Simulation summary

SnNiLa2O6 (P21/c), (001) plane strained biaxially by +1.5% by PBE → longest O bond length in the first coordination shell 2.168 Å, strain perpendicular to the (001) plane -1.420 %
wurtzite InN (P63mc), -1.2% biaxial strain in the (0001) plane by PBE → lowest optical-branch frequency at the BZ center (negative for an imaginary mode) 81.38 cm^-1
Sn2Ge2SeSTe2 (Pm), (001) plane strained biaxially by -3% by r2SCAN+rVV10 (remark: doubtful) → total energy per atom referenced to zero strain 13.04 meV atom⁻¹
4H-SiC (P63mc), +1.2% biaxial strain in the (0001) plane by GFN1-xTB (tight binding) → total energy per atom referenced to zero strain 4.867 meV atom⁻¹, average of the two in-plane principal stresses (tension taken as positive) 5.649 GPa
Si5Ge3 (P-43m), -0.75% uniaxial strain parallel to [110] by GW (G0W0 from PBEsol) → computed E_gap 0.80 eV
Bi2Te3-type diindium tritelluride by PBE+D3(BJ) → crystallographic density D_x 6.785 g/cm3, average nearest-neighbor distance 2.951 Å, lattice parameter along the a axis 4.286 Å, c lattice constant 28.27 Å, d_min(In–any atom) 2.906 Å; vs measured: a = 4.27, c = 29.65 Å (tetradymite type, high-pressure phase); In2Te3 (F-43m): density 5.8 g/cm³
AlNb (Cmmm) by PBEsol → electronic density of states near the Fermi level (within about 0.2 eV) 0.464 states/eV per atom
Sc2ZnS4, two-dimensional crystal, at the lattice parameters of ZnAl2S4 by PBE → electronic density of states near the Fermi level (within about 0.2 eV) 0.343 states/eV per atom